Compound; Space group; System; Theory; Remark; Theoretical maximum gap around the Fermi energy [eV]; Theoretical occupied-unoccupied gap [eV]; observed
TiSiO4; Cmmm; neutral Si vacancy defect, 24-atom simulation cell; DFT-PBE; -; 1.357; 0.000; -
rock-salt RbF; Fm-3m; neutral F vacancy defect, 32-atom simulation cell; DFT-PBE; -; 4.593; 0.073; undoped RbF (Fm-3m): band gap = 10.4 eV
sphalerite (ZnS); -; neutral S vacancy defect, 32-atom simulation cell; DFT-r2SCAN; -; 2.676; 2.676; undoped ZnS (zincblende, F-43m): band gap = 3.66 eV (300 K)
NaYF4; R-3m; Y-site Sc, 1 of 4 replaced; DFT-PBE; -; 5.973; 5.973; -
GaBN2; P3m1; neutral B-on-Ga antisite, 36-atom simulation cell; DFT-r2SCAN; -; 3.829; 3.829; -
ordered Ga0.8Al0.2Sb; Cm; Sb-site As (site 1 of 5), 1 of 15 replaced; PBE+D3(BJ); -; 0.277; 0.277; Ga0.8Al0.2Sb (alloy, F-43m): band gap = 0.94 eV (300 K, cast ingot, p-type 8.6e17 to 2.8e18 cm-3, optical)
Bi2InSbTe6; -; Bi-site Pb (site 1 of 2) in a sheet, 1 of 4 replaced; DFT-r2SCAN; doubtful: the moment doesn't fit the electron count, so bands are partly filled on this k-mesh; 0.480; 0.000; -
PbCdSSe; R3m; neutral Se-on-Pb antisite, 28-atom simulation cell; DFT-HSE06; -; 1.680; 1.680; -